Simulation summary

formula & system & method & remark & result \\
\hline
zincite (ZnO) & hydrogen–magnesium defect pair (H_i–Mg_Zn), charge +1, Cs symmetry, further mode above the host's phonon bands: the only one, largest on an O with 4 Zn as neighbours & r2SCAN meta-GGA & - & harmonic wavenumber 601 1/cm \\
am-In2O3 & metal with a share of the trapped electrons at an O vacancy holding one H (charge -1; with two electrons trapped on metals) & LAK ΔSCF on r2SCAN geometries & not checked against measurements; a learned potential made the glass; without the cell's charged background, about 0.2 eV higher per unit of positive charge; most sites may ionize in a larger cell; some sites include a lasting rearrangement of the glass; most sites are probably less stable than at charge +1 & In 3d binding energy minus its mean value in the defect-free film (averaged over 5 In sites) -0.38 eV; lower end of the range of In 3d binding-energy shifts ΔE_b at 5 In sites (zero at the In mean of the film without defects) -0.66 eV; In 3d BE shift vs. the defect-free film's In mean (highest of 5 sites occupied by In) -0.10 eV \\
substitutional Rh at a top-layer Al site of the Al/Ir-terminated IrAl(110) surface & - & BEEF-vdW on rescaled rev-vdW-DF2 geometries & the same calculation in rev-vdW-DF2 missed its lab check on pure metals & Rh-for-Al substitution energy vs. solid rhodium and aluminum 2.47 eV; energy of the impurity at this site relative to the same kind of site 4.4 Å deep (negative means more stable here) -0.84 eV \\
lone tin atom on a free-standing one-layer h-BN membrane with a 21.8° pentagon/heptagon tilt grain boundary of the N-N bonded type & adsorbed state reached from the upper face, periodic substrate layer of 96 atoms & r2SCAN+rVV10 & the cell has a second, opposite boundary & absolute HOMO level on the vacuum scale, atom side -5.26 eV; E_LUMO − E_vac (atom side) -3.01 eV \\